Simulation summary

GaN, N-Si pair (N(i)–Si(Ga)), charge +1, spin 1/2, about Cs symmetry, nucleus: N with 4 Ga at 1.92 to 1.95 Å, 2.85 Å from the atom with the most spin, mean of 2 alike | PBEsol on HSE06 geometries | isotropic ¹⁴N hyperfine coupling a: 4.48 MHz | axial ¹⁴N hyperfine coupling b (A∥ = a + 2b): 1.43 MHz | quadrupole coupling eQVzz/h of ¹⁴N: -0.60 MHz | net spin on the atom (in its Voronoi cell): 0.026 electrons
wurtzite AlN (P63mc), Au on Al's site, charge +1, spin 3/2, about C3v symmetry, nucleus: N with 4 Al at 1.89 to 1.93 Å, 3.07 Å from the atom with the most spin | HSE06 | isotropic ¹⁴N hyperfine coupling a: 1.25 MHz | axial ¹⁴N hyperfine coupling b (A∥ = a + 2b): 0.47 MHz | quadrupole coupling eQVzz/h of ¹⁴N: 0.19 MHz | field-gradient asymmetry η: 0.00 | net spin on the atom (in its Voronoi cell): 0.034 electrons | net s spin on the atom (in its PAW sphere): 0.002 electrons